DFT results

bare W(110) slab, surface W atom (bonded to 10 W, and to C of the adsorbate; level with the adsorbate-free surface's top heavy atom) beside intact adsorbed C2H4, coverage 0.88 per nm² | r2SCAN+rVV10 | lower end of the W–W bond-length range 2.70 angstrom | largest bond length d(W–W) 3.18 angstrom | W–C(ads) bond length 2.43 angstrom